Calculated properties

With G0W0@ωB97X-D3(BJ)//ωB97X-D3(BJ), we obtain for gaseous CH3Br (name: bromomethane) an IE of occupied level 1, numbered from the top with degenerate levels merged of 10.6 eV, an IE of occupied level 2, numbered from the top with degenerate levels merged of 13.5 eV and an IE of occupied level 3, numbered from the top with degenerate levels merged of 15.7 eV.

With G0W0@ωB97X-D3(BJ)//ωB97X-D3(BJ), we obtain for gaseous MoCl(CO)2 (name: dicarbonylchloromolybdenum) (remark: not checked against measurements; a ground state's spin is unsure) an IE of occupied level 1, numbered from the top with degenerate levels merged of 8.3 eV, an IE of occupied level 2, numbered from the top with degenerate levels merged of 9.0 eV, an IE of occupied level 3, numbered from the top with degenerate levels merged of 9.3 eV, an IE of occupied level 4, numbered from the top with degenerate levels merged of 9.6 eV, an IE of occupied level 5, numbered from the top with degenerate levels merged of 11.4 eV and an IE of occupied level 6, numbered from the top with degenerate levels merged of 11.9 eV.

With G0W0@ωB97X-D3(BJ)//ωB97X-D3(BJ), we obtain for gaseous Ti(NH2)3 (name: triamidotitanium) (remark: not checked against measurements) an IE of occupied level 1, numbered from the top with degenerate levels merged of 6.7 eV, an IE of occupied level 2, numbered from the top with degenerate levels merged of 9.4 eV, an IE of occupied level 3, numbered from the top with degenerate levels merged of 9.6 eV, an IE of occupied level 4, numbered from the top with degenerate levels merged of 12.5 eV, an IE of occupied level 5, numbered from the top with degenerate levels merged of 13.2 eV and an IE of occupied level 6, numbered from the top with degenerate levels merged of 15.9 eV.

With G0W0@ωB97X-D3(BJ)//ωB97X-D3(BJ), we obtain for gaseous Ti(C5Me5)(OMe) (name: methoxo(pentamethylcyclopentadienyl)titanium) (remark: not checked against measurements) an IE of occupied level 1, numbered from the top with degenerate levels merged of 5.6 eV, an IE of occupied level 2, numbered from the top with degenerate levels merged of 6.6 eV, an IE of occupied level 3, numbered from the top with degenerate levels merged of 8.0 eV, an IE of occupied level 4, numbered from the top with degenerate levels merged of 9.9 eV, an IE of occupied level 5, numbered from the top with degenerate levels merged of 11.6 eV and an IE of occupied level 6, numbered from the top with degenerate levels merged of 11.6 eV.

Calculations on gaseous MoCl2(NCMe) (name: (acetonitrile)dichloromolybdenum) with G0W0@ωB97X-D3(BJ)//ωB97X-D3(BJ) (remark: not checked against measurements) yield an IE of occupied level 1, numbered from the top with degenerate levels merged of 8.6 eV, an IE of occupied level 2, numbered from the top with degenerate levels merged of 9.4 eV, an IE of occupied level 3, numbered from the top with degenerate levels merged of 9.9 eV, an IE of occupied level 4, numbered from the top with degenerate levels merged of 11.7 eV, an IE of occupied level 5, numbered from the top with degenerate levels merged of 12.1 eV and an IE of occupied level 6, numbered from the top with degenerate levels merged of 12.1 eV.

With G0W0@ωB97X-D3(BJ)//ωB97X-D3(BJ), we obtain for gaseous ZnCl2(thf) (name: dichloro(tetrahydrofuran)zinc) an IE of occupied level 1, numbered from the top with degenerate levels merged of 10.9 eV.

Calculations on gaseous TaCl4(dmp) (name: tetrachloro(3-dimethylaminopropyl)tantalum) with G0W0@ωB97X-D3(BJ)//ωB97X-D3(BJ) (remark: not checked against measurements) yield an IE of occupied level 1, numbered from the top with degenerate levels merged of 9.6 eV, an IE of occupied level 2, numbered from the top with degenerate levels merged of 10.7 eV, an IE of occupied level 3, numbered from the top with degenerate levels merged of 10.9 eV, an IE of occupied level 4, numbered from the top with degenerate levels merged of 10.9 eV, an IE of occupied level 5, numbered from the top with degenerate levels merged of 11.2 eV and an IE of occupied level 6, numbered from the top with degenerate levels merged of 11.6 eV.

Calculations on gaseous SnCl3Br (name: bromotrichlorotin) with G0W0@ωB97X-D3(BJ)//ωB97X-D3(BJ) yield an IE of occupied level 1, numbered from the top with degenerate levels merged of 11.7 eV.